Simulation summary

gaseous Zr(NCO)4, name: tetrakis(isocyanato)zirconium / r²SCAN-D4//ωB97X-D3(BJ) (remark: not checked against measurements; this method's vertical and adiabatic electronic energies are in an impossible order, so at least one is poor) / ionization energy without geometry relaxation: 10.11 eV / AIE: 10.23 eV
wurtzite GaN, zinc incorporated on the gallium sublattice adjacent to lithium incorporated on the gallium sublattice (Zn_Ga–Li_Ga), charge -1, spin 1, about Cs symmetry, nucleus: N with 2 Ga at 1.92 Å, 1 Zn at 2.00 Å and 1 Li at 2.19 Å, 3.56 Å from the atom with the most spin / HSE06 / l = 1 component of the spin population in the atom's PAW sphere: 0.512 electrons
(2×1)-reconstructed Si(100) surface with one Si–OH and one Si–H per dimer, all Si–OH on the same side of the row, C atom (bonded to 3 H and O; one of 4 alike) of intact adsorbed Ti(OMe)4, surface coverage 0.85 nm⁻² / HSE06 ΔSCF on r²SCAN+rVV10 geometries (remark: its lab check passed, but had no case like this; the surface is metastable, as it has a lower form; at best metastable, as a reacted form is lower) / C 1s BE (vs. E_vac of the adsorbate-free surface, one-point calibration to experiment): 291.11 eV
Al3Ti (I4/mmm, no. 139), isolated [100] nanowire with a diameter of 1.02 nm, made, Al3Ti-type (D022), 20 atoms per axial period, composition Al15Ti5 / r2SCAN (remark: magnetic here, unlike the bulk, perhaps spuriously; functionals differ widely on its moments; a lower magnetic state may have been missed) / density of states at the Fermi level: 0.568 states/(eV atom)
TS1 for HF2⁻ cleavage of the Si-O bond in Si(CH3)F2-OSiH3, a cluster model of low-k organosilicate glass, in water, 3 further explicit waters, etchant at 1 mol/L, associative path; at this point: Si-F forms / ωB97M-V/SMD//B3LYP-D4 / Si-O Wiberg bond order (bond to the leaving group): 0.73 / IAO charge on the central Si atom: 1.91 e / IAO charge q(O) of the leaving atom: -1.00 e / Wiberg bond order (WBO) of the forming silicon–fluorine bond: 0.17
antipolar orthorhombic (Pbca) Hf0.5Zr0.5O2 with Ti on 12.5% of the cation sites, clamped to the polar phase's (001) plane at 0% biaxial strain, in its own lowest orientation, one quasi-random Hf14Zr14Ti4O64 cell / r²SCAN+rVV10 / effective coordination number of Ti: 6.5 / mean Ti bond length: 2.042 Å / effective coordination number of Hf: 6.9 / mean Hf bond length: 2.130 Å / effective coordination number of Zr: 6.8 / mean Zr bond length: 2.142 Å
reaction Ru(cymene)(tmm)* → Ru(cyclo[C(CH(CH3)2)CHCHC(CH2)CHCH])(tmm)* + H* on Ru(0001) precovered with 7.5 CO per nm², 1.59 nm² cell, cymene: p-cymene, tmm: trimethylenemethane / harmonic transition-state theory on optB88-vdW//rev-vdW-DF2 (remark: the same calculation in rev-vdW-DF2 missed its lab check on clean surfaces' barriers; may be too fast, as any rise to the separated fragments isn't counted) / log10 of the forward rate coefficient in s⁻¹ at 200 °C: 4.2 / log10 of the forward rate coefficient in s⁻¹ at 300 °C: 5.5 / log10 of the forward rate coefficient in s⁻¹ at 400 °C: 6.4
amorphous indium gallium oxide with an atomic In:Ga ratio of 1:1, Ga atom (with a share of the trapped electrons; neighbours O at 1.90, 1.90 and 1.97 Å; nearest metal In at 2.71 Å; 1.44 Å from the defect) at an O vacancy with one H 2.1 Å away (charge -1; as H on metal; the missing O was bonded to 1 In and 2 Ga; the metals nearest to the vacant site are Ga at 1.4 Å, In at 1.7 Å, Ga at 2.5 Å, Ga at 3.4 Å and Ga at 3.4 Å) / HSE06 ΔSCF on r²SCAN geometries (remark: not checked against measurements; a learned potential made the glass; the structure isn't a minimum in HSE06; metals trap two of the electrons, and in HSE06 such forms are almost never as stable as charge +1; without the cell's charged background, about 0.2 eV higher per unit of positive charge) / EB(Ga 2p) − ⟨EB(Ga 2p, defect-free film)⟩: -0.45 eV
α-cristobalite SiO2(101) surface with 4.9 single silanol groups per nm², band of the O-H stretch of weakly hydrogen-bonded OH bonded to Ga and Si (one mode per cell) at the reacting site after the step O-SiMe3* + GaMe3 → O-GaMe2* + SiMe4 (earlier: SiMe3(NMe2) binds at O-H and loses NMe2 as HNMe2), A_cell = 1.6 nm² / PBEsol (remark: not checked against measurements; the product may have lower forms; rough, from few k-points) / in-plane IR intensity per cell (x + y): 1700 km/mol
zinc-blende ZnSe (F-43m), Li on Zn's site next to interstitial H, charge 0, C3v symmetry, local vibrational mode: the highest of 3, mainly a stretch of Se-H / r2SCAN (remark: the cell may be too small) / ν_anh(0→1) of the uncoupled mode: 2288 cm-1 / anharmonic wavenumber of the first overtone: 4476 cm-1 / anharmonically corrected fundamental band position after H-to-D exchange: 1648 cm-1 / anharmonic isotopic frequency ratio ν_H/νD: 1.388 / relative anharmonic shift from the harmonic wavenumber: -4.3 %
SiO2/Si0.75Ge0.25(001) strained to Si, Si atom (bonded to 1 O at 1.64 Å, 2 Si at 2.33 to 2.35 Å and 1 Ge at 2.39 Å; bonded to the added O; 1.0 Å into the Si0.75Ge0.25 from the interface) at a Si dangling bond (backed by two Si and one Ge, a model of the Pb1 centre) with added OH (charge 0; 0.2 Å into the amorphous SiO2 from the interface) in a stack / HSE06 (remark: one small model of the interface; the alloy is an ordered stand-in) / ground-state IAO charge of Si: 0.50 e
H⁺ release from [TiO(C3H4O4)(H2O)4]²⁺ yielding [TiO(C3H3O4)(H2O)3]⁺ + H2O in water, ligand, in any protonation state: malonate / PBE0-D3(BJ)/SMD//B3LYP-D4 with no outer waters and a literature proton hydration energy (remark: the same calculation in ωB97M-V/SMD missed its lab check; the method's mean absolute error on like measurements is 4.1 log units) / dissociation constant (pKa, 25 °C): -7.0